Simulation summary

La2 Sc1 Y3 in C2/c / r²SCAN / energy of formation: 0.09 eV per atom
F13 K5 Pb2 in C2/m / r²SCAN / energy of formation: -2.67 eV per atom